Calculated properties

When NiTiS2 (Pnma, no. 62) is calculated with DFT (r2SCAN), the interband ε2 (3 eV) is 14 and the interband ε2 (5 eV) is 5.4.

When Sc4Au5In (P4/mmm, no. 123) is calculated with DFT (r2SCAN), the interband ε2 (3 eV) is 9.5 and the interband ε2 (5 eV) is 8.6.

We ran r2SCAN+rVV10 on Ba3Cu2Sb4 (C2/m, no. 12) and found that its interband ε2 (3 eV) is 10 and its interband ε2 (5 eV) is 7.4.

When Sc4In3Sn (Pmm2, no. 25) is calculated with DFT (r2SCAN), the interband ε2 (0.5 eV) is 43, the interband ε2 (0.75 eV) is 24, the interband ε2 (1 eV) is 22, the interband ε2 (1.25 eV) is 17, the interband ε2 (1.5 eV) is 17 and the interband ε2 (2 eV) is 15.